reaction [In(H2O)6]³⁺ + C4H2O4²⁻ ⇌ [In(C4H3O4)(OH)(H2O)4]⁺ + H2O in aqueous solution, ligand, in any protonation state: maleate
functional: ωB97M-V/C-PCM//B3LYP-D4 with no outer waters
remark: the same calculation in ωB97M-V/SMD missed its lab check
log10 of the binding constant at 25 °C: 33.9

the aqueous equilibrium [Bi(H2O)8]³⁺ + H2PO4⁻ ⇌ [Bi(H2PO4)(H2O)7]²⁺ + H2O, ligand, in any protonation state: phosphate
functional: ωB97M-V/SMD//B3LYP-D4 with no outer waters
remark: this method missed its lab check; the method's mean absolute error on like measurements is 8.1 log units
log10 of the binding constant at 25 °C: 6.9
standard Gibbs energy of reaction at 25 °C: -39.4 kJ/mol

aqueous equilibrium [Cu(SO4)(H2O)5] + SO4²⁻ ⇌ [Cu(SO4)2(H2O)4]²⁻ + H2O, ligand, in any protonation state: sulfate
functional: PBE0-D3(BJ)/SMD//B3LYP-D4 with no outer waters
remark: the same calculation in ωB97M-V/SMD missed its lab check; the method's mean absolute error on like measurements is 8.8 log units
log10 of the binding constant at 25 °C: 9.1

the aqueous equilibrium [Bi(H2O)8]³⁺ + C6H4N3⁻ ⇌ [Bi(C6H5N3)(OH)(H2O)6]²⁺ + H2O, ligand, in any protonation state: benzotriazole
functional: ωB97M-V/SMD//B3LYP-D4 with 12 explicit outer waters
remark: this method missed its lab check; the method's mean absolute error on like measurements is 1.8 log units
log10 of the binding constant at 25 °C: 6.0
standard Gibbs energy of reaction at 25 °C: -34.0 kJ/mol

[Co(H2O)6]^2+ + CH4N2O <=> [Co(CH4N2O)(H2O)5]^2+ + H2O (aqueous), ligand, in any protonation state: urea
functional: r²SCAN-D4/SMD//B3LYP-D4 with 12 explicit outer waters
remark: the same calculation in ωB97M-V/SMD missed its lab check; the method's mean absolute error on like measurements is 1.9 log units; a structure keeps a stray imaginary mode
log10 of the binding constant at 25 °C: 1.4

[Co(H2O)6]^2+ + NH3 <=> [Co(NH3)(H2O)5]^2+ + H2O (aqueous)
functional: PBE0-D3(BJ)/SMD//B3LYP-D4 with 12 explicit outer waters
remark: the same calculation in ωB97M-V/SMD missed its lab check; the method's mean absolute error on like measurements is 2.2 log units
log10 of the binding constant at 25 °C: 5.6

binding of C6H4O2²⁻ to [Ni(C6H4O2)(H2O)4] in water to give [Ni(C6H4O2)2(H2O)2]²⁻ and 2 H2O, ligand, in any protonation state: catecholate
functional: r²SCAN-D4/SMD//B3LYP-D4 with no outer waters
remark: the same calculation in ωB97M-V/SMD missed its lab check; the method's mean absolute error on like measurements is 8.8 log units; a structure keeps a stray imaginary mode
log10 of the binding constant at 25 °C: 16.1

the aqueous equilibrium [Al(H2O)6]³⁺ + C3H2O4²⁻ ⇌ [Al(C3H2O4)(H2O)4]⁺ + 2 H2O, ligand, in any protonation state: malonate
functional: ωB97M-V/SMD//B3LYP-D4 with 12 explicit outer waters
remark: this method missed its lab check; the method's mean absolute error on like measurements is 1.8 log units
log10 of the binding constant at 25 °C: 10.9
standard Gibbs energy of reaction at 25 °C: -61.9 kJ/mol

the aqueous equilibrium [Ru(H2O)6]³⁺ + C4H5NO4²⁻ ⇌ [Ru(C4H5NO4)(H2O)3]⁺ + 3 H2O, ligand, in any protonation state: L-aspartate
functional: r²SCAN-D4/SMD//B3LYP-D4 with no outer waters
remark: the same calculation in ωB97M-V/SMD missed its lab check; the method's mean absolute error on like measurements is 8.8 log units
log10 of the binding constant at 25 °C: 45.1

[La(H2O)9]³⁺(aq) + C2H4NO2⁻(aq) ⇌ [La(C2H4NO2)(H2O)8]²⁺(aq) + H2O, ligand, in any protonation state: glycinate
functional: r²SCAN-D4/SMD//B3LYP-D4 with no outer waters
remark: the same calculation in ωB97M-V/SMD missed its lab check; the method's mean absolute error on like measurements is 8.8 log units
log10 of the binding constant at 25 °C: 6.5

the aqueous equilibrium [Hg(H2O)6]²⁺ + C2H4NO2⁻ ⇌ [Hg(C2H5NO2)(OH)]⁺ + 5 H2O, ligand, in any protonation state: glycinate
functional: LC-ωPBE-D3(BJ)/SMD//B3LYP-D4 with no outer waters
remark: the same calculation in ωB97M-V/SMD missed its lab check; the method's mean absolute error on like measurements is 8.8 log units
log10 of the binding constant at 25 °C: 22.9

aqueous equilibrium [In(H2O)6]³⁺ + C6H6NO6³⁻ ⇌ [In(C6H6NO6)(H2O)3] + 3 H2O, ligand, in any protonation state: nitrilotriacetate
functional: PBE0-D3(BJ)/SMD//B3LYP-D4 with 12 explicit outer waters
remark: the same calculation in ωB97M-V/SMD missed its lab check; the method's mean absolute error on like measurements is 2.2 log units
log10 of the binding constant at 25 °C: 23.0

reaction [Ru(H2O)6]³⁺ + C5H5N ⇌ [Ru(C5H5N)(H2O)5]³⁺ + H2O in aqueous solution, ligand, in any protonation state: pyridine
functional: r²SCAN-D4/SMD//B3LYP-D4 with no outer waters
remark: the same calculation in ωB97M-V/SMD missed its lab check; the method's mean absolute error on like measurements is 8.8 log units
log10 of the binding constant at 25 °C: 11.2

complexation reaction [In(H2O)6]³⁺ + C6H15NO3 = [In(C6H15NO3)(H2O)3]³⁺ + 3 H2O in water, ligand, in any protonation state: triethanolamine
functional: PBE0-D3(BJ)/SMD//B3LYP-D4 with 12 explicit outer waters
remark: the same calculation in ωB97M-V/SMD missed its lab check; the method's mean absolute error on like measurements is 2.2 log units
log10 of the binding constant at 25 °C: 5.5

complex formation equilibrium [Bi(H2O)8]³⁺ + HPO4²⁻ ⇄ [Bi(H2PO4)(OH)(H2O)4]⁺ + 3 H2O in aqueous medium, ligand, in any protonation state: phosphate
functional: ωB97M-V/SMD//B3LYP-D4 with no outer waters
remark: this method missed its lab check; the method's mean absolute error on like measurements is 8.1 log units
log10 of the binding constant at 25 °C: 22.2
standard Gibbs energy of reaction at 25 °C: -127.0 kJ/mol

aqueous equilibrium [PbF3]⁻ + F⁻ ⇌ [PbF4]²⁻
functional: LC-ωPBE-D3(BJ)/SMD//B3LYP-D4 with no outer waters
remark: the same calculation in ωB97M-V/SMD missed its lab check; the method's mean absolute error on like measurements is 8.8 log units
log10 of the binding constant at 25 °C: -0.1